Computed values

Within r2SCAN+rVV10, antipolar orthorhombic (Pbca) Hf0.5Zr0.5O2 with Sn on 6.25% of the cation sites (clamped to the polar phase's (001) plane at 0% biaxial strain, in its own lowest orientation, one quasi-random Hf15Zr15Sn2O64 cell) is found to have an effective coordination number of oxygen of 3.5 and an average bond length of O of 2.138 Å.

the nonpolar orthorhombic Pbcn polymorph of HfO2 at cation fractions of 3.12% Sc and 3.12% P (unstressed, disorder represented by a single Hf30ScPO64 quasirandom cell) was studied in r2SCAN+rVV10, where its effective coordination number of oxygen equals 2.8 and its average bond length of O equals 2.042 Å.

antipolar orthorhombic (Pbca) HfO2 co-doped with 6.25 cat.% Al and 3.12 cat.% Mo (unstressed, disorder represented by a single Hf29Al2MoO64 quasirandom cell) was studied in r2SCAN+rVV10, where its effective coordination number of oxygen equals 3.4 and its average bond length of O equals 2.108 Å.

Within r2SCAN+rVV10, tetragonal ZrO2:Al,V (P42/nmc, 3.12% Al and 3.12% V relative to all cations) (unstressed, disorder represented by a single Zr30AlVO64 quasirandom cell) is found to have an effective coordination number of oxygen of 3.1 and an average bond length of O of 2.106 Å.

Within r2SCAN+rVV10, polar o-Hf0.5Zr0.5O2 with 3.12% of the cations replaced by Sr and 1.56% of the O sites left vacant as compensation (epitaxially strained to the (111) plane of the polar phase at -2% biaxial strain, in its own lowest-energy orientation, single Zr16Hf15SrO63 SQS) is found to have an effective coordination number of oxygen of 3.4 and an average bond length of O of 2.123 Å.

rock salt ZnO with Li on 25% of the cation sites and Y on 25% of the cation sites (stress-free, one quasi-random Zn24Li12Y12O48 cell) was studied in r2SCAN+rVV10, where its effective coordination number of oxygen equals 5.4 and its average bond length of O equals 2.172 Å.

Within r2SCAN+rVV10, polar Pca2₁ HfO2 with cation-site fractions of 6.25% Y and 6.25% P (unstressed, disorder represented by a single Hf28Y2P2O64 quasirandom cell) is found to have an effective coordination number of oxygen of 2.9 and an average bond length of O of 2.048 Å.

Within r2SCAN+rVV10, polar Pca2₁ HfO2 with cation-site fractions of 6.25% Al and 6.25% Nb (epitaxially strained to the (001) plane of the polar phase at -2% biaxial strain, in its own lowest-energy orientation, single Hf28Al2Nb2O64 SQS) is found to have an effective coordination number of oxygen of 3.3 and an average bond length of O of 2.105 Å.

antipolar orthorhombic (Pbca) ZrO2 co-doped with 6.25 cat.% Al and 6.25 cat.% Ta (epitaxially strained to the (001) plane of the polar phase at 0% biaxial strain, in its own lowest-energy orientation, single Zr28Al2Ta2O64 SQS) was studied in r2SCAN+rVV10, where its effective coordination number of oxygen equals 3.4 and its average bond length of O equals 2.125 Å.

antipolar orthorhombic (Pbca) HfO2 co-doped with 6.25 cat.% Sr and 12.5 cat.% Nb (unstressed, disorder represented by a single Hf26Nb4Sr2O64 quasirandom cell) was studied in r2SCAN+rVV10, where its effective coordination number of oxygen equals 3.3 and its average bond length of O equals 2.121 Å.

antipolar orthorhombic (Pbca) ZrO2 co-doped with 12.5 cat.% La and 6.25 cat.% Mo (unstressed, disorder represented by a single Zr26La4Mo2O64 quasirandom cell) was studied in r2SCAN+rVV10, where its effective coordination number of oxygen equals 3.1 and its average bond length of O equals 2.136 Å.